With LDA, we obtain for Si9Ge3N16 [P1] a lattice constant a of 5.684 Å, a lattice constant b of 7.847 Å and a lattice constant c of 7.866 Å. Calculations on a titanium substitutional on hafnium (Ti_{Hf}) in C15 HfNi₂ [Fd3̄m] (1 of 8 replaced) with PBEsol yield a lattice constant a of 6.809 Å, a mean distance from the doped site to its 16 nearest neighbours of 2.828 Å and a change in volume per atom of -1.092 %. With PBEsol, we obtain for tetragonal ordered AlP₀.₂As₀.₈ [I4̄m2] a lattice constant a of 3.990 Å, a lattice constant c of 28.14 Å, a density of 3.451 g/cm³, a mean distance to the nearest neighbour of 2.436 Å and a shortest distance between two atoms of 2.395 Å. With rVV10, we obtain for monoclinic GeSb₂STe₃ [Cm] a lattice constant a of 7.353 Å, a lattice constant b of 4.247 Å, a lattice constant c of 13.96 Å, a density of 5.659 g/cm³, a mean distance to the nearest neighbour of 2.953 Å and a mean distance from Ge to its 3 nearest neighbours of 2.854 Å. With r²SCAN, we obtain for a palladium substitutional on ruthenium (Pd_{Ru}) (next to 6 Pt and 6 Ru) in rhombohedral Ru₂Pt [R32] (1 of 16 replaced) a lattice constant a of 4.741 Å, a lattice constant c of 13.12 Å, a mean distance from the doped site to its 12 nearest neighbours of 2.740 Å and a change in volume per atom of 0.496 %. With LDA, we obtain for an aluminum substitutional on tin (Al_{Sn}) (next to 8 Ag and 4 Zr) in tetragonal Zr₃Ag₃Sn₂ [P4mm] (with 12.5% aluminum) a lattice constant a of 4.413 Å, a lattice constant c of 7.864 Å, a mean distance from the doped site to its 12 nearest neighbours of 2.935 Å and a change in volume per atom of -0.852 %. With PBEsol, we obtain for TiVMnCo [P4mm] a lattice constant a of 2.892 Å, a lattice constant c of 5.744 Å, a density of 7.351 g/cm³, a mean distance to the nearest neighbour of 2.476 Å and a mean distance from Co to its 14 nearest neighbours of 2.673 Å. Calculations on a phosphorus substitutional on silicon (P_{Si}) (site 3 of 5) in monoclinic ordered Si₀.₅Sn₀.₅ [Cm] (1 of 15 replaced) with PBEsol yield a lattice constant a of 7.328 Å, a lattice constant b of 4.228 Å, a lattice constant c of 17.49 Å, a mean distance from the doped site to its 4 nearest neighbours of 2.537 Å and a change in volume per atom of -0.198 %. With LDA, we obtain for GeSiS2Se2 [C2] a lattice constant a of 7.751 Å, a lattice constant b of 9.156 Å and a lattice constant c of 5.416 Å. Calculations on an aluminum substitutional on tin (Al_{Sn}) in rhombohedral Th₂Sn₃Bi₃ [R3̄m] (1 of 12 replaced) with r²SCAN yield a lattice constant a of 6.836 Å, a lattice constant c of 16.79 Å, a mean distance from the doped site to its 12 nearest neighbours of 3.373 Å and a change in volume per atom of -0.689 %. With PBE, we obtain for a sodium substitutional on rubidium (Na_{Rb}) (site 1 of 2) in rhombohedral Rb₂Sn₂O₃ [R3̄m] (1 of 8 replaced) a lattice constant a of 6.172 Å, a lattice constant c of 15.64 Å, a mean distance from the doped site to its 6 nearest neighbours of 2.923 Å and a change in volume per atom of -0.323 %. With PBE, we obtain for trigonal W₂MoN₃ [P3m1] a lattice constant a of 2.930 Å and a lattice constant c of 19.13 Å. Calculations on Cd substituting for Ag in MgAg [P4/mmm] (under +1.5% of biaxial strain in the (001) plane, 1 in 16) with PBE yield a lattice constant a of 3.383 Å, a lattice constant c of 3.294 Å, a mean distance from the doped site to its 14 nearest neighbours of 3.125 Å and a change in volume per atom of 0.516 %. As measured, WN (P-6m2) has a = 2.893, c = 2.826 Å (hexagonal, WC type (Bh), possibly oxygen-containing). With PBE, we obtain for delta-tungsten mononitride a lattice constant a of 2.868 Å and a lattice constant c of 2.902 Å. With PBE, we obtain for trigonal MgZn₂O₃ [P3m1] (+0.75% biaxial epitaxial strain on (0001), i.e. {111} referred to the cubic parent cell) a lattice constant a of 3.295 Å and a lattice constant c of 7.932 Å. With PBEsol, we obtain for a magnesium substitutional on lithium (Mg_{Li}) in cubic ordered Na₀.₇₅Li₀.₂₅I [P4̄3m] (1 of 4 replaced) a lattice constant a of 6.924 Å, a mean distance from the doped site to its 4 nearest neighbours of 2.986 Å and a change in volume per atom of 2.131 %.